DFT results

Within r²SCAN on r²SCAN+rVV10 geometries, a surface Co atom (bonded to 9 Co, and to 2 C and Co of the adsorbate; 0.3 Å above the adsorbate-free surface's top heavy atom) beside reacted CoCp2 (split into C10H8Co (on Co) and 2 × H (on Co)) on bare Co(0001) (coverage 1.19 per nm²) (remark: other products may be lower) is found to have a Co Bader charge (ground state) of 0.20 e, a final-state Bader charge of Co, including the core-hole charge of 0.07 e, a m_spin at the Co site (ground state) of 1.84 μ_B and a m_spin at the Co site (core hole present) of 0.47 μ_B.